First-principles data

Crystal & Symmetry & Functional & Result \\
\hline
Ba$_2$AgP (barium silver phosphide) & R$\bar{3}$m & PET-OMat-S+D3(BJ) (machine-learned potential) & c$_{44}$ 15.94 GPa; Poisson's ratio (Voigt–Reuss–Hill average) 0.279; longitudinal acoustic velocity (polycrystalline average) 2.937 km s⁻¹; polycrystalline transverse sound velocity 1.626 km s⁻¹; Debye temperature from elastic constants 160.8 K \\
KNaCd2Bi2 & P4mm & AM05 & atomic volume 31.6 A^3/atom \\
In$_3$Al$_2$GaSb$_6$ (indium aluminum gallium antimonide) & C2/m & PET-OMat-S (machine-learned potential) & atomic volume 26.6 A^3/atom \\
HfNbC$_2$ (hafnium niobium carbide) & P$\bar{6}$m2 & r²SCAN+SOC & atomic volume 13.9 A^3/atom \\